According to Golden-rule ionisation rates on PBE orbitals with energies corrected to HSE06, a 10-micron film of 2H AlGaN2 doped to a level of 2 x 10^15 per cm³ has a hole ionization threshold of 5.57 eV.